First-principles data

formula & case & theory & remark & ΔBE(Al 2p3/2) vs. the substrate peak [eV] & Al 2p3/2 BE shift from the substrate line (initial-state part only) [eV] & core-hole screening contribution to the Al 2p3/2 BE shift relative to the substrate signal [eV] \\
\hline
amorphous Al2O3 with 7.2 F per nm² & surface Al atom (bonded to 3 O and F, and to Cl of the adsorbate; 1.4 Å below the adsorbate-free surface's top heavy atom) beside intact adsorbed BCl3, coverage 0.90 per nm² & r2SCAN ΔSCF on r2SCAN+rVV10 geometries & its lab check passed, but had no case like this; one small patch, and a learned potential made the glass; the surface is metastable, as it has a lower form; partly dissociated, with a bond stretched by over 18%; at best metastable, as a reacted form is lower; a bond of the surface opens & 0.45 & 0.37 & 0.08 \\